## CH3CH2I adsorbed on a (110) molybdenum surface already carrying 2.3 acetylacetonate groups per square nanometer, 1.75 nm² cell, acac: acetylacetonate
r²SCAN+rVV10//rev-vdW-DF2 results
remark: the same calculation in rev-vdW-DF2 missed its lab check on clean surfaces; the layer has a lower arrangement that the search missed; the clean surface's cell may differ in width
coverage-induced change in adsorption energy from the clean surface (positive if weaker): 0.44 eV

## AlH3(N(CH3)3) adsorbed on Ru(0001) precovered with 2.5 acac per nm², 1.59 nm² cell, acac: acetylacetonate
optB88-vdW//rev-vdW-DF2 results
remark: the same calculation in rev-vdW-DF2 missed its lab check on clean surfaces; it may split as it lands; the clean surface's cell may differ in width
coverage-induced change in adsorption energy from the clean surface (positive if weaker): 0.68 eV

## Ir(Me-amd)(CO)2 adsorbed on Ir(111) precovered with 6.2 CN per nm², 1.61 nm² cell, Me-amd: N,N'-dimethylacetamidinate
r²SCAN+rVV10//rev-vdW-DF2 results
remark: the same calculation in rev-vdW-DF2 missed its lab check on clean surfaces; the layer rearranges into a higher form than its reference, and a lower one may exist; the search may have missed a lower arrangement of the layer; it binds differently on the clean surface
coverage-induced change in adsorption energy from the clean surface (positive if weaker): 0.26 eV